gas-phase electron-impact dissociative ionization BHBr + e⁻ → H⁺ + BBr + 2e⁻ by B2GP-PLYP-D3(BJ)//ωB97X-D3(BJ) (remark: not checked against measurements) => thermodynamic threshold energy at 0 K 16.42 eV